optB88-vdW gives Ru<sub>2</sub>La<sub>2</sub>GeSi in P4mm a formation enthalpy of -0.69 eV atom⁻¹.

HSE06 hybrid DFT gives LaAg4Ga2 in I4/mmm a formation enthalpy of -0.23 eV atom⁻¹.

HSE06 hybrid DFT predicts that ZnHf<sub>2</sub>N in Cmcm has a formation enthalpy of -1.03 eV atom⁻¹.

HSE06 hybrid DFT gives Mo<sub>4</sub>Nb in R-3m a formation enthalpy of -0.08 eV atom⁻¹.

rVV10 gives triclinic TiGeSn2S4Se4 in P1 (remark: doubtful: it relaxed to a cell whose proportions differ from the given one's by over 8%) a formation enthalpy of -0.52 eV atom⁻¹.

RPA@r²SCAN predicts that MoMg<sub>3</sub>O<sub>6</sub> in R3 has a formation enthalpy of -2.60 eV atom⁻¹.

AM05 predicts that ordered IrIn<sub>0.5</sub>Al<sub>0.5</sub> in P4/mmm has a formation enthalpy of -0.49 eV atom⁻¹.

BEEF-vdW gives ZrHf<sub>3</sub>S<sub>5</sub>Te<sub>3</sub> in P3m1 a formation enthalpy of -1.32 eV atom⁻¹.

r²SCAN+rVV10 predicts that MgZn5S2Te4 in Cm has a formation enthalpy of -0.76 eV atom⁻¹.

HSE06 hybrid DFT predicts that TaTiS<sub>3</sub>Se in P3m1 (remark: doubtful: it includes the strain energy of another functional's geometry) has a formation enthalpy of -1.25 eV atom⁻¹.

AM05 predicts that W<sub>5</sub>TiTa<sub>4</sub> in P4/mmm (remark: doubtful: it includes the strain energy of another functional's geometry) has a formation enthalpy of -0.05 eV atom⁻¹.

r2SCAN meta-GGA gives Cd2HgBe2Se5 in R3m a formation enthalpy of -0.60 eV atom⁻¹.

r2SCAN meta-GGA predicts that Ga<sub>2</sub>B<sub>5</sub>N<sub>6</sub>P in R3m has a formation enthalpy of -0.53 eV atom⁻¹.

HSE06 hybrid DFT gives GaInB<sub>3</sub>N<sub>5</sub> in Cm (remark: doubtful: it includes the strain energy of another functional's geometry) a formation enthalpy of -0.44 eV atom⁻¹.

N12 predicts that TaTi<sub>3</sub>C<sub>2</sub> in R-3m has a formation enthalpy of -0.66 eV atom⁻¹.

PET-OMat-S (machine-learned potential) predicts that Ca4TeSIBr in P2/m has a formation enthalpy of -1.54 eV atom⁻¹.